DFT results

formula & case & functional & remark & solution energy referenced to the isolated Co atom [eV] \\
\hline
an extra Co atom in hydrogenated amorphous silicon carbonitride (SiCN:H) with 21% H & charge +3, Fermi level at mid-gap, mean over cells' lowest sites & HSE06 on r2SCAN geometries & not checked against measurements; the glass is a bond-switching model; the guest binds to a flaw of the glass in some cells; the glass settled further in some cells & 0.69 \\